DFT results

Calculations on CaZr2Pd9 [P4/mmm] with r²SCAN yield a unscreened plasma energy of free electrons of 3.61 eV, a lowest plasmon of 9.20 eV, a sunlight absorbed by an opaque piece of 46 %, a daylight through a 10 nm film of 10 %, a width of hyperbolic range of 0.00 eV and a mean interband ε2 from 800 to 2500 nm of 11.